formula	space group	system	theory	remark	result
Pb4SSe3	C2/m, no. 12	(010)-oriented surface, 8.6 Å film	HSE06 hybrid DFT	-	electron affinity 3.21 eV
Nb2RuB2	P4/mnc	Ga substituting for B, 1 in 16	DFT (PBEsol)	-	substitution energy 1.99 eV
Mn4YBaP4	P4/mmm, no. 123	neutral vacant phosphorus site (Va_P) (4-fold site), 40-atom cell, from the pure elements	MACE-MPA-0 (machine-learned potential)	-	defect formation energy 3.29 eV
Ba3SrNb2O9	P-3m1	Si substituting for O (6-fold site), 1 in 18	BLYP	doubtful: the moment doesn't fit the electron count, so bands are partly filled on this k-mesh	calculated widest gap near the Fermi level 0.661 eV; calculated gap between filled and empty levels 0.000 eV
TiCuGe	Pnma, no. 62	(010)-oriented surface, 9.5 Å film	DFT-LDA	-	density of states within about 0.2 eV of the Fermi level 0.736 states/eV per atom
SnS2 (tin disulfide)	I41/amd, no. 141	calcium incorporated on the tin sublattice (Ca_Sn), 1 in 8	HSE06 hybrid DFT	doubtful: it includes the strain energy of another functional's geometry	substitution energy 0.19 eV
Sn2GeSi	Pm	Bi substituting for Sn (site 4 of 6), 1 in 12	r2SCAN meta-GGA	-	lattice constant a 7.497 Å; lattice constant b 4.315 Å; lattice constant c 10.54 Å; mean distance from the doped site to its 4 nearest neighbours 2.835 Å; change in volume per atom 1.600 %
MnLiCs2H6	P-3, no. 147	neutral hydrogen interstitial (H_i), 30-atom cell	r2SCAN meta-GGA	doubtful: the result may have an error that comes from the set-up or the analysis	largest shift of a host atom 1.157 Å
Sc4RuZnGa2	R-3m	Au substituting for Ru, 1 in 4	optB88-vdW	doubtful: it includes the strain energy of another functional's geometry	substitution energy -0.38 eV
W2AgErO8	C2/m, no. 12	-	revPBE0	-	calculated gap between filled and empty levels 5.211 eV; largest spin moment on one atom 2.958 μB
Al6NiRh3	P3m1, no. 156	(11-20)-oriented surface, 4.1 Å film	HSE06 hybrid DFT	-	density of states within about 0.2 eV of the Fermi level 0.559 states/eV per atom
Pb2O3 (lead sesquioxide)	R-3, no. 148	(11-20)-oriented surface, 5.8 Å film	r2SCAN meta-GGA	-	calculated smallest direct gap 1.807 eV
Al5Au5Sr2	Pmmm, no. 47	mercury incorporated on the aluminum sublattice (Hg_Al) (next to 3 Al and 5 Au), 1 in 10	DFT (PBEsol)	-	density of states within about 0.4 eV of the Fermi level 0.384 states/eV per atom
Al6CuPt	Pmmm, no. 47	zinc incorporated on the aluminum sublattice (Zn_Al) (site 1 of 3), 1 in 24	optB88-vdW	-	density of states within about 0.4 eV of the Fermi level 0.371 states/eV per atom
In2GeSTe2	I4mm, no. 107	-	vdW-DF2	-	density of states within about 0.2 eV of the Fermi level 0.457 states/eV per atom
Rb2SiS3	C2/m, no. 12	K on the Rb site (5-fold site), 1 out of 12	HISS+SOC	-	calculated widest gap near the Fermi level 4.431 eV; calculated gap between filled and empty levels 4.431 eV